Simulation summary

Calculations on the H-transfer step from adsorbed CHC(C)NH₂ to the Co(0001) surface, CHC(C)NH₂* → CC(C)NH₂* + H* with harmonic transition-state theory on RPBE//rev-vdW-DF2 yield a base-10 logarithm of the forward reaction rate constant in s⁻¹ at 200 °C of 6.4, a base-10 logarithm of the forward reaction rate constant in s⁻¹ at 300 °C of 7.6, a base-10 logarithm of the forward reaction rate constant in s⁻¹ at 400 °C of 8.5 and a log10 of the site-normalized backward rate constant in s⁻¹ at unit coverages, 300 °C of 8.4. With r²SCAN+rVV10, we obtain for polar orthorhombic (Pca21) Hf0.5Zr0.5O2 with Lu on 6.25% of the cation sites and Ta on 6.25% of the cation sites (stress-free, one quasi-random Hf14Zr14Lu2Ta2O64 cell, uniform polarization reversal with the polar and spacer layers swapping roles) (remark: not checked against measurements) an E_reversed − E_initial (dopants fixed in place) of -1.8 meV per formula unit and a Ps along c (ΔP/2) of 53.7 μC/cm². With LAK on r²SCAN geometries, we obtain for a Ga atom (bonded to 5 O; to 4 O without the defect; 2.75 Å from the defect) at an O vacancy (charge +2; the missing O was bonded to 1 In and 2 Ga; nearest metals In at 2.0 Å, Ga at 2.7 Å, Ga at 3.0 Å, Ga at 3.2 Å and Ga at 3.7 Å) in amorphous InGaZnO4 of low density (4.75 g/cm³) (remark: such values missed their lab check; a learned potential made the glass; includes a lasting rearrangement of the glass) a nuclear quadrupole coupling constant C_Q of ⁷¹Ga of -15.1 MHz. With r²SCAN+rVV10, we obtain for SiH₃ adsorbed on Ru(0001)-(2×2)-O with 0.25 ML O in hcp hollows (non-dissociative adsorption, θ = 0.99 nm⁻²) (remark: not checked against measurements; at best metastable, as a reacted form is lower in r2SCAN+rVV10) an E_ads (negative for stable adsorption) of -3.24 eV. Calculations on one Kr atom in Si₃N₄ in the amorphous state (most favorable site in one cell, center to nearest glass atom 2.24 Å before insertion, shortest contact after insertion 2.58 Å for Kr–N) with rev-vdW-DF2 on r²SCAN+rVV10 geometries (remark: not checked against measurements; a learned potential made the glass) yield a ΔE_sol (free gas → dissolved state, negative if exothermic) of 3.50 eV. With scalar-relativistic MP2, we obtain for a free pair of neutral magnesium and bromine atoms (lowest-energy state found, zero impact parameter, as a function of c.m. collision energy) (remark: not checked against measurements) a distance of closest approach at 1 eV of 1.753 Å, a distance of closest approach at 3 eV of 1.670 Å, a distance of closest approach at 10 eV of 1.493 Å, a distance of closest approach at 30 eV of 1.246 Å, a distance of closest approach at 100 eV of 0.930 Å and a distance of closest approach at 1000 eV of 0.4749 Å. With rev-vdW-DF2 with HSE06 band edges, we obtain for Zr incorporated on the Ta sublattice (Zr(Ta)) in ferroelectric TaLiO₃ in R3c (μi = μi(pure element) for every species) (remark: not checked against measurements) a midgap formation energy of -0.11 eV and an energetically most favorable charge state, Fermi level halfway between VBM and CBM of -1 e. Calculations on Zr in place of Ga at the 180° domain wall on (21-30) in wurtzite GaN (an IDB* with a kink every 2½ cells, whose step moves those kinks, charge +1, one defect per 87 Å² of wall) with PBEsol on r²SCAN+rVV10 geometries (remark: not checked against measurements) yield a barrier to domain-wall motion in the defect-free reference, same wall area of 1.095 eV.